We ran PET-OMat-S (machine-learned potential) on the Ti-Mo-Co compound TiMoCo$_6$ (Fm$\bar{3}$m) and found that its bulk modulus B$_0$ is 201 GPa.
When the potassium lead bromide K$_2$PbBr$_4$ (C2/m) is calculated with PET-MAD-S 1.6 (machine-learned potential), the bulk modulus B$_0$ is 15 GPa.
When Cd$_5$HgS$_5$Te (P3m1) is calculated with MACE-MPA-0 (machine-learned potential), the bulk modulus B$_0$ is 45 GPa.
When the Ta-Cr-Pd compound Ta$_2$CrPd$_9$ (P4/mmm) is calculated with SevenNet-l3i5 (machine-learned potential), the bulk modulus B$_0$ is 164 GPa.
We ran PBEsol on the lanthanum gadolinium oxide LaGdO$_3$ (P2/c) and found that its bulk modulus B$_0$ is 133 GPa.
When the lithium tin fluoride Li$_2$SnF$_6$ (R3) is calculated with PET-MAD-S 1.6 (machine-learned potential), the bulk modulus B$_0$ is 37 GPa.
We ran PET-OMat-S (machine-learned potential) on Sc2HfNiCu2Al3 (Amm2) and found that its bulk modulus B$_0$ is 107 GPa.
We ran MACE-MPA-0 (machine-learned potential) on CsCl-type MgY and found that its bulk modulus B$_0$ is 43 GPa. In the lab, it shows a bulk modulus of 42 GPa (Voigt average from measured stiffnesses).
We ran HISS on the calcium cobalt germanide CaCoGe (P4/nmm) (at 6 GPa) and found that its bulk modulus B$_0$ is 101 GPa.
We ran rVV10 on C$_8$H$_6$Te$_2$ (P2$_1$/c) and found that its bulk modulus B$_0$ is 13 GPa.
We ran SevenNet-0 (machine-learned potential) on the La-Cd-In compound LaCdIn$_5$ (P4/mmm) and found that its bulk modulus B$_0$ is 38 GPa.
When HgCd$_2$S$_2$Se (R3m) is calculated with Stillinger-Weber (force field), the bulk modulus B$_0$ is 59 GPa.